Relaxed structures from a DFT study of interstitial H in amorphous In-Al-Zn oxide (In:Al:Zn = 3:1:2)

They can include metastable forms and reference structures, such as a clean host or a free molecule. Learned potentials proposed many of the starting structures, and made any amorphous part.

A periodic cell (Al11HIn33O88Zn22, charge +1), relaxed in HSE06:
155
Lattice="12.5722 0 0 0 12.5722 0 0 0 12.5722" pbc="T T T"
In 7.84 8.582 0.098
O 3.058 9.711 0.089
In 10.365 0.688 0.183
In 6.256 4.045 0.31
O 5.918 6.159 0.318
In 4.839 10.724 0.275
O 8.427 12.365 0.524
O 4.782 0.262 0.718
O 8.39 4.065 0.683
Al 4.297 6.606 0.737
O 11.11 5.882 0.923
O 1.25 11.875 0.931
Zn 0.694 2.922 1.005
Zn 9.063 6.037 1.085
O 6.401 9.695 1.107
O 2.551 2.096 1.192
O 11.54 2.079 1.21
O 3.276 5.277 1.327
Zn 11.952 7.593 1.323
O 1.31 7.661 1.311
In 6.836 0.942 1.384
Zn 9.351 10.863 1.668
O 11.214 9.301 1.794
In 2.908 0.087 1.879
O 10.931 12.04 1.921
O 5.682 2.819 2
Zn 3.704 3.441 2.075
O 4.218 7.691 2.146
O 8.329 7.858 2.066
Zn 2.825 9.168 2.069
Zn 1.706 6.022 2.206
In 0.051 10.769 2.235
O 3.971 10.831 2.345
O 0.766 4.348 2.555
O 8.758 1.288 2.693
In 8.796 3.336 2.659
In 6.212 8.409 2.69
In 11.412 5.059 2.971
O 9.294 5.373 2.986
In 11.171 1.188 3.111
O 11.683 7.084 3.381
In 10.027 8.506 3.359
O 1.418 9.602 3.368
O 6.316 0.361 3.458
O 8.758 10.472 3.496
O 10.691 3.16 3.678
O 6.108 6.62 3.728
O 2.988 0.36 3.912
O 3.682 4.084 3.879
Zn 5.837 2.516 3.983
In 4.167 6.125 4.038
In 4.893 11.498 4.05
O 0.161 12.169 3.999
O 7.435 3.711 4.177
O 2.109 6.464 4.159
O 5.964 9.662 4.337
In 7.824 5.822 4.447
In 0.656 8.021 4.401
In 8.222 12.485 4.358
O 0.649 2.219 4.611
Al 1.453 0.64 4.723
In 1.734 4.102 4.672
O 11.292 9.646 4.83
O 10.36 0.154 4.916
O 8.912 7.605 4.928
Al 11.541 11.395 5.092
In 7.859 9.4 5.224
Zn 11.624 3.125 5.437
O 12.493 4.885 5.479
O 5.214 2.453 5.788
Zn 8.245 3.3 5.944
O 7.835 1.364 6.018
O 4.642 5.586 6.04
O 8.014 11.224 6.133
O 4.992 11.672 6.126
O 12.385 7.674 6.293
O 1.647 0.331 6.411
O 2.699 3.612 6.548
Al 4.456 3.874 6.524
O 7.846 5.201 6.491
Zn 9.763 1.066 6.564
O 10.153 2.979 6.617
O 6.968 8.121 6.743
Al 11.444 9.21 6.744
O 11.973 11.042 6.733
Al 12.161 5.985 6.809
Zn 3.192 11.829 6.899
In 5.922 0.915 7.044
Zn 5.688 9.999 6.968
In 8.81 7.119 7.229
O 4.235 8.706 7.236
O 9.726 9.079 7.214
Zn 2.259 1.922 7.287
In 5.363 6.99 7.312
O 10.511 5.883 7.435
O 2.205 10.446 7.814
O 3.95 0.713 7.993
O 5.394 3.884 8.071
In 8.742 10.827 8.068
Al 0.533 10.873 8.078
O 9.911 0.231 8.245
Zn 7.236 4.6 8.375
O 0.371 5.606 8.373
O 12.337 9.288 8.368
In 10.439 4.065 8.496
O 6.761 10.318 8.529
Al 3.228 9.244 8.559
O 6.84 0.719 8.884
O 11.936 2.74 9.031
O 8.562 3.299 9.003
Zn 8.573 1.347 9.145
O 7.998 6.365 9.057
O 2.072 2.14 9.253
O 4.983 6.568 9.326
O 0.438 12.078 9.317
In 0.123 7.509 9.389
O 2.377 7.904 9.371
In 11.41 0.784 9.646
Al 3.251 0.909 9.57
In 1.025 3.898 9.601
O 4.21 10.048 9.761
O 2.9 4.884 9.944
In 4.741 3.734 9.994
Al 3.363 6.586 10.002
Al 5.939 10.028 10.022
O 9.318 10.865 10.008
O 10.807 7.92 10.201
Zn 9.557 6.548 10.347
H 3.412 11.24 10.318
O 4.498 1.682 10.501
O 10.356 4.755 10.614
O 2.906 12.079 10.63
Zn 6.214 0.748 10.712
O 6.687 4.445 10.723
In 6.604 6.585 10.748
O 9.727 1.608 10.907
O 6.549 8.658 10.952
In 10.831 9.835 10.967
In 8.689 3.442 11.203
O 0.69 6.597 11.165
O 6.205 11.36 11.214
O 0.326 9.623 11.339
In 1.007 11.561 11.426
O 11.535 12.143 11.45
Zn 8.192 11.318 11.486
O 3.494 6.893 11.747
O 0.827 3.904 11.808
Zn 11.906 5.287 11.821
O 8.44 6.745 11.929
In 1.793 8.238 11.932
O 6.935 2.021 12.078
O 4.301 3.755 12.073
Zn 2.558 4.763 12.067
Zn 4.04 1.847 12.401
O 9.348 9.938 12.477

A periodic cell (Al11HIn33O88Zn22, charge +1), relaxed in r2SCAN:
155
Lattice="12.5722 0 0 0 12.5722 0 0 0 12.5722" pbc="T T T"
In 7.693 8.666 0.122
O 2.857 9.781 0.121
In 10.373 0.685 0.207
In 6.229 3.997 0.297
O 5.896 6.129 0.313
O 8.43 12.339 0.528
O 4.761 0.143 0.657
O 8.369 4.079 0.682
Al 4.282 6.596 0.748
O 11.083 5.861 0.924
Zn 0.707 2.885 1.012
O 5.995 9.695 0.955
O 1.199 11.911 1.023
Zn 9.018 6.05 1.087
O 2.55 2.071 1.189
O 11.53 2.111 1.221
O 3.264 5.247 1.316
O 1.276 7.632 1.319
Zn 11.909 7.572 1.307
In 6.799 0.872 1.355
Zn 9.38 10.845 1.651
In 2.938 0.05 1.828
O 11.195 9.297 1.762
H 4.806 10.485 1.874
O 5.675 2.758 1.985
Zn 3.715 3.396 2.049
Zn 2.76 9.085 2.026
O 10.928 12.048 1.96
O 8.221 7.96 2.078
Zn 1.673 5.98 2.179
O 4.152 7.653 2.178
In 0.038 10.749 2.282
O 4.021 10.72 2.445
O 0.753 4.312 2.552
O 8.748 1.287 2.664
In 8.76 3.339 2.658
In 6.142 8.482 2.682
In 11.388 5.05 2.981
O 9.254 5.409 2.965
In 11.245 1.217 3.134
In 10.01 8.519 3.345
O 11.663 7.087 3.37
O 1.45 9.587 3.38
O 6.3 0.375 3.457
O 8.746 10.483 3.465
O 10.653 3.174 3.709
O 6.087 6.675 3.73
O 3.027 0.294 3.883
O 3.705 4.038 3.862
Zn 5.816 2.506 3.972
In 4.157 6.107 4.01
O 0.206 12.14 4.024
O 2.082 6.405 4.147
O 7.385 3.734 4.176
In 4.883 11.585 4.155
In 8.255 12.52 4.319
In 0.657 7.997 4.391
O 5.953 9.711 4.393
In 7.793 5.854 4.455
O 0.632 2.177 4.566
Al 1.495 0.616 4.724
In 1.733 4.083 4.651
O 11.298 9.669 4.819
O 10.401 0.185 4.921
O 8.94 7.607 4.926
Al 11.567 11.413 5.116
In 7.902 9.42 5.232
Zn 11.627 3.111 5.451
O 12.479 4.876 5.453
O 5.172 2.388 5.772
Zn 8.234 3.327 5.939
O 7.853 1.402 6.001
O 4.628 5.553 6.02
O 8.068 11.282 6.077
O 4.995 11.664 6.205
O 12.386 7.676 6.29
O 1.716 0.333 6.413
O 2.683 3.579 6.542
Al 4.444 3.838 6.499
O 7.832 5.203 6.502
Zn 9.773 1.105 6.551
O 10.151 3.017 6.623
O 6.953 8.06 6.679
Al 11.457 9.22 6.74
O 12.036 11.04 6.745
Al 12.162 5.979 6.789
Zn 5.675 9.898 6.838
Zn 3.211 11.806 6.994
In 5.941 0.908 7.071
O 9.721 9.112 7.177
In 5.371 6.924 7.331
In 8.814 7.133 7.255
O 4.245 8.668 7.334
Zn 2.313 1.896 7.354
O 10.518 5.901 7.433
O 2.257 10.44 7.942
O 5.398 3.853 8.042
In 8.773 10.911 8.023
O 3.964 0.655 8.091
Al 0.566 10.858 8.127
O 10.008 0.242 8.212
O 0.386 5.596 8.347
Zn 7.235 4.579 8.375
O 12.335 9.286 8.376
O 6.802 10.272 8.356
In 10.446 4.084 8.508
Al 3.286 9.244 8.687
O 6.987 0.614 8.821
O 11.962 2.74 9.009
O 8.565 3.288 9.009
Zn 8.672 1.352 9.128
O 8.012 6.326 9.07
O 2.168 2.183 9.304
O 0.538 12.102 9.341
O 4.987 6.526 9.358
In 0.094 7.489 9.377
O 2.368 7.917 9.451
In 1.034 3.906 9.601
In 11.477 0.781 9.67
Al 3.268 0.867 9.691
O 4.35 9.912 9.926
Al 6.111 9.98 9.89
In 4.715 3.726 9.975
O 2.889 4.904 9.997
O 9.325 10.894 9.979
Al 3.375 6.597 10.053
O 10.761 7.924 10.144
O 4.635 1.671 10.45
Zn 9.546 6.55 10.412
Zn 6.352 0.797 10.631
O 10.348 4.749 10.63
O 6.674 4.414 10.718
In 6.628 6.554 10.768
O 6.714 8.639 10.827
O 9.768 1.597 10.902
In 10.808 9.83 10.964
O 6.302 11.385 11.024
O 2.929 12.339 11.05
In 8.686 3.416 11.218
O 0.629 6.553 11.161
O 0.294 9.623 11.314
Zn 8.23 11.356 11.466
In 1.046 11.558 11.49
O 11.546 12.121 11.469
O 0.808 3.865 11.82
Zn 11.887 5.234 11.843
O 3.494 6.959 11.781
In 1.718 8.206 11.912
O 8.431 6.799 11.983
In 4.459 10.864 12.003
O 6.995 1.996 12.066
O 4.267 3.667 12.076
Zn 2.549 4.673 12.095
Zn 3.967 1.726 12.311
O 9.304 9.927 12.47

A periodic cell (Al11HIn33O88Zn22, charge +1), relaxed in HSE06:
155
Lattice="12.5722 0 0 0 12.5722 0 0 0 12.5722" pbc="T T T"
In 7.698 8.661 0.13
O 2.898 9.737 0.111
In 10.365 0.707 0.196
In 6.229 3.991 0.296
O 5.89 6.117 0.306
O 8.431 12.366 0.538
O 4.731 0.14 0.64
O 8.366 4.057 0.676
Al 4.279 6.58 0.746
O 11.084 5.874 0.922
Zn 0.692 2.9 1.02
O 6.013 9.665 0.966
O 1.225 11.862 1.012
Zn 9.021 6.048 1.077
O 2.544 2.067 1.197
O 11.515 2.107 1.226
In 6.769 0.861 1.34
O 3.263 5.237 1.317
O 1.279 7.623 1.304
Zn 11.92 7.582 1.329
Zn 9.386 10.856 1.656
In 2.93 0.046 1.823
O 11.195 9.3 1.794
H 4.81 10.473 1.863
O 10.942 12.047 1.931
O 5.672 2.752 1.988
Zn 2.768 9.077 2.024
Zn 3.71 3.403 2.058
O 8.232 7.954 2.08
Zn 1.695 5.985 2.197
O 4.157 7.628 2.181
In 0.04 10.753 2.286
O 4.034 10.72 2.432
In 8.774 3.333 2.646
O 0.744 4.329 2.556
O 8.8 1.284 2.713
In 6.142 8.457 2.667
In 11.386 5.054 2.957
O 9.254 5.396 2.956
In 11.157 1.201 3.12
O 6.32 0.35 3.432
O 11.658 7.079 3.381
In 10.014 8.522 3.361
O 1.432 9.563 3.366
O 8.753 10.48 3.471
O 10.668 3.184 3.695
O 6.09 6.673 3.745
O 3.025 0.272 3.866
O 3.696 4.062 3.868
Zn 5.841 2.513 3.978
In 4.162 6.112 4.028
O 0.2 12.135 4.022
In 4.894 11.572 4.137
O 7.414 3.727 4.162
O 2.097 6.422 4.156
In 8.254 12.493 4.335
In 7.8 5.846 4.438
In 0.658 7.983 4.391
O 5.953 9.706 4.354
O 0.669 2.188 4.58
Al 1.492 0.614 4.706
In 1.74 4.082 4.665
O 11.303 9.656 4.834
O 10.406 0.162 4.928
O 8.919 7.614 4.922
Al 11.578 11.399 5.123
In 7.865 9.405 5.205
Zn 11.642 3.112 5.432
O 12.506 4.865 5.48
O 5.194 2.424 5.782
Zn 8.27 3.311 5.916
O 7.845 1.376 5.99
O 4.634 5.584 6.041
O 8.093 11.233 6.087
O 5.005 11.681 6.185
O 12.399 7.659 6.284
O 1.726 0.329 6.389
O 2.704 3.59 6.543
Al 4.454 3.867 6.512
O 7.862 5.202 6.474
Zn 9.767 1.082 6.55
O 10.168 2.989 6.617
O 6.956 8.084 6.703
Al 11.475 9.198 6.739
Al 12.171 5.969 6.799
O 12.04 11.021 6.752
Zn 5.697 9.949 6.897
Zn 3.209 11.809 6.982
In 5.924 0.931 7.067
In 8.816 7.12 7.233
O 9.756 9.071 7.212
Zn 2.32 1.898 7.327
In 5.36 6.968 7.338
O 4.257 8.71 7.346
O 10.525 5.888 7.436
O 2.266 10.455 7.965
In 8.817 10.853 8.026
O 3.951 0.661 8.086
O 5.399 3.883 8.055
Al 0.568 10.841 8.131
O 9.976 0.233 8.223
Zn 7.244 4.589 8.355
O 0.387 5.592 8.361
O 12.367 9.257 8.366
O 6.833 10.312 8.398
In 10.445 4.076 8.5
Al 3.293 9.257 8.703
O 6.925 0.71 8.831
O 11.94 2.745 9.042
O 8.571 3.302 8.998
Zn 8.644 1.356 9.124
O 8.001 6.341 9.053
O 2.111 2.155 9.277
O 0.491 12.082 9.335
O 4.986 6.548 9.359
In 0.098 7.475 9.373
O 2.383 7.926 9.46
In 1.033 3.891 9.607
In 11.453 0.784 9.657
Al 3.232 0.87 9.676
O 4.369 9.923 9.93
Al 6.128 9.988 9.917
In 4.73 3.733 9.982
O 2.897 4.893 9.971
Al 3.372 6.59 10.048
O 9.347 10.879 9.989
O 10.784 7.911 10.166
Zn 9.531 6.558 10.392
O 4.573 1.689 10.453
Zn 6.293 0.806 10.637
O 10.337 4.758 10.623
O 6.684 4.419 10.726
In 6.626 6.559 10.765
O 6.727 8.638 10.834
O 9.727 1.607 10.905
In 10.798 9.801 10.981
O 6.3 11.393 11.048
O 2.895 12.318 11.015
In 8.685 3.434 11.203
O 0.639 6.57 11.153
O 0.274 9.645 11.357
Zn 8.238 11.361 11.474
In 1.011 11.579 11.479
O 11.552 12.191 11.465
O 0.812 3.883 11.815
Zn 11.885 5.252 11.833
O 3.473 6.92 11.782
In 1.716 8.213 11.91
O 8.42 6.802 11.975
In 4.422 10.886 11.971
O 6.948 1.992 12.08
O 4.277 3.687 12.071
Zn 2.555 4.707 12.078
Zn 3.949 1.754 12.32
O 9.297 9.929 12.476

A periodic cell (Al11HIn33O88Zn22, charge -1), relaxed in r2SCAN:
155
Lattice="12.5722 0 0 0 12.5722 0 0 0 12.5722" pbc="T T T"
In 10.359 0.706 0.165
In 7.759 8.5 0.198
In 6.13 4.207 0.348
O 5.811 6.41 0.276
O 3.712 8.932 0.337
In 4.915 10.67 0.344
O 8.429 12.347 0.537
O 4.795 0.235 0.711
O 8.291 4.132 0.737
Al 4.192 7.077 0.667
Zn 0.687 2.932 0.944
O 11.125 5.909 0.923
O 1.478 11.529 0.972
Zn 9.088 6.027 1.127
O 2.473 2.071 1.224
O 11.52 2.144 1.203
O 3.334 5.52 1.306
Zn 11.977 7.642 1.251
O 1.34 7.747 1.271
O 6.508 9.755 1.282
In 6.806 0.981 1.359
Zn 9.379 10.825 1.673
Zn 3.665 3.526 1.828
O 11.148 9.28 1.836
In 2.934 0.085 1.892
O 10.975 12.029 1.878
O 5.711 2.872 1.983
Zn 1.691 6.081 2.162
O 8.334 7.781 2.15
In 0.067 10.681 2.192
Zn 2.884 9.123 2.26
O 3.991 10.795 2.377
O 0.817 4.357 2.502
O 4.272 7.671 2.462
O 8.815 1.29 2.676
In 8.761 3.338 2.69
In 6.267 8.448 2.875
In 11.455 5.034 2.99
O 9.347 5.362 3.022
In 11.186 1.19 3.088
O 6.357 0.307 3.39
O 11.744 7.067 3.37
In 10.053 8.447 3.393
O 1.427 9.558 3.459
O 8.815 10.452 3.528
O 10.692 3.151 3.706
O 3.762 4.011 3.726
O 3.023 0.356 3.936
In 4.207 6.085 3.942
O 6.186 6.666 3.932
Zn 5.622 2.804 3.96
O 0.188 12.136 3.975
In 4.93 11.523 4.07
O 7.392 3.751 4.2
O 2.093 6.362 4.166
In 8.226 12.503 4.328
In 7.917 5.833 4.517
In 0.68 7.96 4.476
O 6.064 9.729 4.52
O 0.65 2.201 4.58
In 1.768 4.09 4.59
Al 1.463 0.618 4.71
O 10.384 0.166 4.905
O 11.302 9.627 4.863
O 9.029 7.581 5.021
Al 11.553 11.39 5.07
O 12.469 4.869 5.423
In 8.033 9.435 5.357
Zn 11.63 3.086 5.456
O 5.197 2.441 5.797
O 7.84 1.387 6.033
Zn 8.185 3.297 5.979
O 4.606 5.517 5.986
O 5.013 11.708 6.145
O 8.093 11.322 6.153
O 1.646 0.312 6.405
O 12.347 7.655 6.368
O 2.685 3.581 6.471
Zn 9.758 1.063 6.559
O 10.143 2.983 6.63
Al 4.439 3.848 6.564
O 7.826 5.179 6.552
O 11.973 11.07 6.725
Al 12.119 5.93 6.781
O 7.037 8.092 6.771
Al 11.428 9.246 6.768
Zn 5.699 9.963 6.887
Zn 3.214 11.811 6.91
O 4.231 8.661 7.003
In 5.929 0.905 7.082
In 5.388 6.96 7.184
O 9.692 9.16 7.209
Zn 2.269 1.899 7.258
In 8.844 7.141 7.35
O 10.479 5.834 7.419
O 2.199 10.366 7.651
Al 0.579 10.891 8.028
O 3.931 0.627 8.066
O 5.384 3.854 8.09
In 8.726 10.965 8.128
O 9.982 0.272 8.257
O 0.334 5.548 8.336
Zn 7.191 4.601 8.386
Al 3.239 9.159 8.381
O 12.32 9.35 8.409
In 10.4 4.037 8.534
O 6.786 10.286 8.471
O 6.962 0.57 8.869
O 11.96 2.749 8.999
O 8.496 3.304 9.055
O 7.992 6.315 9.114
O 2.333 7.777 9.058
Zn 8.628 1.349 9.217
O 2.161 2.252 9.16
O 4.997 6.596 9.229
In 0.114 7.481 9.275
O 0.574 12.085 9.268
In 11.522 0.803 9.646
Al 3.217 0.946 9.647
In 1.034 3.914 9.593
O 4.28 9.819 9.577
O 2.909 4.885 9.83
Al 3.348 6.59 9.851
O 10.678 7.867 9.916
In 4.693 3.739 10.035
Al 5.933 10.001 9.963
O 9.357 10.94 10.071
O 4.633 1.709 10.392
Zn 9.55 6.474 10.418
Zn 6.268 0.734 10.701
O 10.35 4.704 10.663
In 6.553 6.642 10.723
O 6.58 4.498 10.803
O 9.729 1.643 10.902
H 2.233 9.969 10.91
O 6.614 8.702 10.962
In 10.718 9.664 10.96
O 2.691 0.207 11.145
O 0.569 6.758 11.152
O 6.171 11.33 11.194
In 8.601 3.417 11.274
In 1.059 11.509 11.402
Zn 8.146 11.263 11.534
O 11.722 12.402 11.472
O 3.351 6.812 11.596
O 0.869 4.01 11.805
Zn 11.914 5.333 11.81
O 12.549 9.665 11.842
In 1.782 8.421 11.866
O 6.986 2.033 12.041
O 8.435 6.707 11.967
Zn 2.586 4.944 12.065
Zn 3.736 1.623 12.213
O 4.166 3.651 12.17
O 9.268 9.865 12.497

A periodic cell (Al11HIn33O88Zn22, charge -1), relaxed in HSE06:
155
Lattice="12.5722 0 0 0 12.5722 0 0 0 12.5722" pbc="T T T"
In 10.373 0.755 0.17
In 7.774 8.509 0.191
In 6.125 4.184 0.346
O 5.789 6.38 0.267
O 3.721 8.929 0.345
In 4.92 10.656 0.363
O 8.461 12.375 0.541
O 4.779 0.214 0.705
O 8.28 4.113 0.729
Al 4.18 7.065 0.663
Zn 0.667 2.919 0.932
O 11.117 5.914 0.916
O 1.497 11.512 0.981
Zn 9.076 6.02 1.114
O 2.462 2.055 1.217
O 11.472 2.196 1.244
O 3.316 5.511 1.29
Zn 11.976 7.638 1.281
O 1.334 7.753 1.27
O 6.499 9.718 1.272
In 6.795 0.967 1.358
Zn 9.404 10.852 1.675
Zn 3.653 3.523 1.815
In 2.939 0.075 1.899
O 11.166 9.292 1.857
O 11 12.052 1.865
O 5.708 2.861 1.986
O 8.346 7.785 2.134
Zn 1.698 6.082 2.166
In 0.077 10.696 2.204
Zn 2.885 9.119 2.267
O 3.994 10.789 2.388
O 0.802 4.366 2.508
O 4.262 7.652 2.463
O 8.823 1.292 2.711
In 8.759 3.331 2.677
In 6.268 8.401 2.841
In 11.437 5.023 2.951
O 9.336 5.346 3.007
In 11.144 1.193 3.099
O 6.395 0.21 3.349
O 11.721 7.05 3.37
In 10.047 8.461 3.394
O 1.411 9.536 3.462
O 8.828 10.444 3.527
O 10.683 3.162 3.717
O 3.758 4.033 3.717
O 3.016 0.346 3.927
O 6.194 6.605 3.857
Zn 5.603 2.892 3.965
In 4.202 6.094 3.952
O 0.184 12.125 3.982
In 4.958 11.478 4.066
O 7.409 3.745 4.191
O 2.094 6.362 4.165
In 8.234 12.472 4.336
In 7.918 5.822 4.503
In 0.666 7.937 4.458
O 6.067 9.683 4.468
O 0.662 2.205 4.577
In 1.762 4.093 4.586
Al 1.459 0.618 4.698
O 10.39 0.147 4.908
O 11.299 9.613 4.867
O 8.997 7.587 5.001
Al 11.558 11.372 5.077
In 7.988 9.415 5.338
Zn 11.63 3.099 5.454
O 12.495 4.854 5.461
O 5.222 2.492 5.812
Zn 8.213 3.271 5.949
O 7.83 1.352 6.015
O 4.621 5.563 5.994
O 5.028 11.704 6.138
O 8.129 11.271 6.163
O 12.352 7.629 6.338
O 1.652 0.322 6.387
O 2.704 3.605 6.45
O 7.864 5.17 6.528
Zn 9.748 1.037 6.559
O 10.143 2.955 6.633
Al 4.446 3.892 6.572
O 11.971 11.039 6.729
Al 12.132 5.921 6.8
O 7.03 8.091 6.783
Al 11.439 9.21 6.751
Zn 3.206 11.819 6.898
O 4.241 8.712 7.032
Zn 5.712 10.011 6.992
In 5.917 0.926 7.066
Zn 2.29 1.916 7.224
In 5.361 7.005 7.217
O 9.718 9.106 7.23
In 8.837 7.114 7.323
O 10.491 5.825 7.439
O 2.204 10.392 7.697
O 3.923 0.656 8.036
Al 0.561 10.853 8.043
O 5.369 3.911 8.102
In 8.807 10.9 8.127
O 9.967 0.262 8.266
Zn 7.196 4.606 8.364
O 0.353 5.557 8.354
Al 3.247 9.185 8.417
O 12.337 9.294 8.377
In 10.383 4.026 8.53
O 6.855 10.306 8.524
O 6.899 0.646 8.868
O 11.943 2.766 9.005
O 8.489 3.307 9.048
O 2.122 2.24 9.13
O 7.97 6.325 9.097
O 2.353 7.785 9.061
Zn 8.602 1.339 9.198
O 4.992 6.612 9.247
In 0.131 7.47 9.286
O 0.483 12.028 9.285
In 11.511 0.824 9.643
Al 3.208 0.965 9.617
In 1.032 3.904 9.592
O 4.325 9.857 9.569
O 2.911 4.883 9.843
Al 3.344 6.593 9.863
O 10.699 7.829 9.947
In 4.702 3.755 10.045
Al 5.969 10.012 9.994
O 9.424 10.936 10.08
O 4.601 1.735 10.379
Zn 9.52 6.455 10.394
Zn 6.225 0.738 10.704
O 10.327 4.694 10.661
In 6.547 6.638 10.736
O 6.58 4.496 10.812
O 9.678 1.627 10.9
H 2.233 9.943 10.909
O 6.624 8.693 10.971
In 10.705 9.597 10.976
O 2.694 0.194 11.096
O 0.561 6.796 11.172
O 6.204 11.333 11.222
In 8.582 3.404 11.264
In 1.045 11.552 11.406
O 11.876 0.116 11.536
Zn 8.188 11.288 11.533
O 3.334 6.822 11.6
O 0.856 4.018 11.79
Zn 11.902 5.342 11.798
O 12.534 9.739 11.814
In 1.773 8.445 11.884
O 8.422 6.718 11.96
O 6.958 2.025 12.058
Zn 2.585 4.944 12.052
Zn 3.709 1.608 12.199
O 4.167 3.643 12.174
O 9.274 9.868 12.503

A periodic cell (Al11HIn33O88Zn22, charge -1), relaxed in r2SCAN:
155
Lattice="12.5722 0 0 0 12.5722 0 0 0 12.5722" pbc="T T T"
In 7.879 8.617 0.043
In 10.432 0.628 0.192
In 6.215 3.97 0.226
O 5.863 6.105 0.242
In 4.775 10.703 0.198
O 2.528 9.997 0.258
O 8.464 12.347 0.509
O 4.814 0.232 0.716
O 8.364 4.089 0.683
Al 4.283 6.658 0.689
O 11.078 5.852 0.945
Zn 0.707 2.82 1.019
Zn 9.01 6.038 1.117
O 6.457 9.761 1.078
O 2.538 2.088 1.247
O 11.501 2.118 1.222
O 3.264 5.311 1.25
O 1.083 12.132 1.155
In 6.831 0.897 1.346
O 1.227 7.625 1.415
Zn 11.863 7.565 1.378
Zn 9.32 10.857 1.665
O 11.217 9.302 1.827
In 2.93 0.075 1.913
O 5.753 2.786 1.989
Zn 3.789 3.397 1.96
O 8.356 7.859 2.026
O 10.896 12.035 1.992
O 4.198 7.757 2.081
Zn 2.786 9.203 2.131
Zn 1.667 5.951 2.164
In 0.055 10.765 2.312
O 3.991 10.802 2.338
O 0.73 4.306 2.552
In 6.245 8.45 2.635
O 8.697 1.279 2.673
In 8.724 3.324 2.664
In 11.365 5.031 2.996
O 9.243 5.363 3.008
In 11.24 1.208 3.134
O 11.616 7.065 3.432
In 9.972 8.539 3.401
O 6.276 0.346 3.485
O 1.43 9.599 3.467
O 8.716 10.442 3.484
O 6.108 6.599 3.591
O 10.634 3.149 3.722
O 3.693 4.049 3.768
O 3.005 0.313 3.973
Zn 5.833 2.426 3.975
In 4.169 6.107 3.952
O 2.099 6.398 4.129
In 4.875 11.454 4.094
O 0.165 12.127 4.072
O 7.372 3.7 4.21
O 5.943 9.623 4.316
In 8.222 12.478 4.325
In 0.652 7.968 4.401
O 0.601 2.178 4.546
In 7.765 5.814 4.479
In 1.737 4.072 4.596
Al 1.452 0.615 4.748
O 10.354 0.18 4.903
O 8.845 7.607 4.947
O 11.264 9.65 4.852
Al 11.499 11.401 5.126
In 7.758 9.396 5.332
Zn 11.619 3.114 5.46
O 12.503 4.864 5.487
O 5.175 2.36 5.779
O 4.722 5.505 5.908
O 7.838 1.375 5.995
Zn 8.214 3.299 5.968
O 8.097 11.26 6.109
O 4.991 11.599 6.183
O 12.38 7.666 6.308
O 1.634 0.375 6.447
Zn 9.748 1.082 6.549
O 2.708 3.611 6.462
Al 4.473 3.832 6.461
O 7.821 5.174 6.527
O 10.145 2.997 6.632
Al 11.425 9.204 6.749
Al 12.167 5.973 6.82
O 6.943 8.051 6.805
O 11.908 11.059 6.771
O 4.102 8.522 6.928
Zn 3.163 11.801 6.926
In 5.924 0.836 7.051
O 9.71 9.054 7.217
Zn 5.534 9.951 7.237
Zn 2.326 1.938 7.286
In 5.32 6.898 7.266
In 8.802 7.092 7.271
O 10.518 5.856 7.437
O 2.116 10.339 7.597
O 3.901 0.624 8.047
O 5.355 3.932 8.03
Al 0.524 10.874 8.075
In 8.817 10.879 8.058
O 10.035 0.265 8.214
Al 3.176 9.141 8.295
Zn 7.217 4.545 8.436
O 0.392 5.63 8.384
O 12.285 9.305 8.382
In 10.461 4.037 8.523
O 6.91 10.287 8.529
O 6.975 0.667 8.803
O 12.017 2.724 9.007
O 8.579 3.269 9.051
O 8.054 6.283 9.092
O 4.425 9.997 9.139
Zn 8.685 1.311 9.164
O 2.332 2.405 9.201
O 4.973 6.621 9.315
O 2.362 7.902 9.274
O 0.624 12.108 9.282
In 0.145 7.55 9.428
Al 3.234 0.948 9.644
In 1.036 3.966 9.615
In 11.544 0.735 9.667
In 4.64 3.709 9.956
Al 3.379 6.696 10.05
Al 5.961 10.041 10.009
O 9.465 10.982 9.985
O 2.903 4.994 10.088
O 10.801 7.9 10.22
O 4.675 1.668 10.364
Zn 9.585 6.509 10.392
Zn 6.331 0.757 10.642
O 10.395 4.714 10.645
O 6.603 4.424 10.657
In 6.617 6.575 10.724
O 6.721 8.65 10.837
O 9.835 1.569 10.897
In 10.898 9.863 10.932
O 2.717 0.187 11.14
O 6.355 11.43 11.102
In 8.725 3.377 11.245
O 0.686 6.579 11.208
O 0.372 9.61 11.151
H 4.55 9.662 11.4
Zn 8.258 11.34 11.428
O 11.665 12.101 11.484
In 1.178 11.505 11.653
O 0.797 3.851 11.826
O 3.517 7.162 11.752
Zn 11.915 5.259 11.866
O 8.442 6.716 11.945
O 7.058 2.022 12.028
In 1.692 8.257 12.05
O 4.224 3.554 12.106
Zn 2.549 4.627 12.103
Zn 3.803 1.587 12.212
O 9.416 9.958 12.452
